## Sn on Ga's site with added H near the interface of amorphous SiO2 on β-Ga2O3(-201), 2.6 Å into the β-Ga2O3 from interface 1
TASK results
remark: one site in one model; shallow levels aren't counted; includes a wider rearrangement of the stack; its depth differs with its charge
stable charge state q for E_F at valence-band maximum of β-Ga2O3: 2 e
stable charge with the Fermi level at the CBM of β-Ga2O3: 0.00 e